DFT results

thermal ALD of molybdenum films on Mo(321) from MoO$_2$I$_2$, with CH$_3$OH as the second reactant (doses: 10 Pa for 2 s then 100 Pa for 10 s, with 5 s purges) was studied in a mean-field microkinetic model on optB88-vdW//rev-vdW-DF2 (worse than guessing on published processes) (remark: this model missed its lab check; every site acts as a step edge in the model; saturation is unsure, as dense layers rebuild the surface; no growth of Mo, with solid MoO2 favoured; that may be false, as this functional puts deposition too far uphill; the precursor alone deposits more if its residues can form a compound), where its net growth per cycle (GPC) of Mo at 300 °C equals 0.00 atoms/nm².